Within HSE06 on r2SCAN geometries, an O atom (bonded to 1 In and 2 Ga; 3.64 Å from the defect) at an O vacancy (charge 0; the missing O was bonded to 1 In and 2 Ga; nearest metals Ga at 1.6 Å, Ga at 1.6 Å, In at 2.3 Å, Ga at 3.5 Å and Ga at 3.8 Å) in amorphous 2:3:1 indium-gallium-zinc oxide (remark: such values missed their lab check; a learned potential made the glass) is found to have a C_Q(¹⁷O) of 3.33 MHz.
amorphous indium gallium zinc oxide (In:Ga:Zn = 5:1:6 in atomic ratio) with interstitial hydrogen (realization no. 6 of the 162-atom cell, electron chemical potential at the CBM, atomic reference ½H2) was studied in DD-PBE0 (remark: a learned potential made the glass; the activation energy is too high, to judge by measurements), where its formation plus migration energy for long-range diffusion, from the lowest-energy site, charge state +1 equals 0.29 eV.
Within DFT (r2SCAN), Re segregated at the Σ3 (112)[1-10] symmetric tilt grain boundary in fcc Cu (most stable solute configuration, Γ = 1/0.63 atoms/nm²) is found to have a solute-to-nearest-Cu distance for the Re solute of 2.55 Å, a Bader partial charge of the Re impurity atom of 0.01 e, a Hirshfeld spin moment of the Re solute of 0.00 μB and a Voronoi atomic volume of segregated Re of 12.3 Å³.
The etch step *RuO3 + *Cl → RuO3Cl(g) (the Ru is an adatom, and takes Cl from the terrace) on Ru(10-10) with a terrace Cl coverage of 1.1 nm⁻² (surface area of 0.92 nm² per cell) was studied in r2SCAN+rVV10 (remark: not checked against measurements; its electronic state is in doubt; r2SCAN+rVV10's magnetism here may be an artefact), where its ΔE_rxn before desorption of the products equals 0.08 eV.